Crystal & Case & Theory & Remark & Core-level O 1s binding-energy shift (relative to its element's mean in the defect-free film) [eV] \\
\hline
amorphous InGaZnO4 of low density (5.24 g/cm³) & O atom (neighbours Ga at 1.84 Å (which has 4 O), Ga at 1.84 Å (4 O), In at 2.50 Å (5 O); 2.35 Å from the defect) at interstitial H (charge -1; as H on metal; nearest metals In at 1.8 Å, In at 1.9 Å, Zn at 2.6 Å, Ga at 2.8 Å and In at 3.4 Å) & r2SCAN ΔSCF & not checked against measurements; a learned potential made the glass; usually not the lowest form at this charge; includes a lasting rearrangement of the glass; without the cell's charged background, about 0.2 eV higher per unit of positive charge & -0.15 \\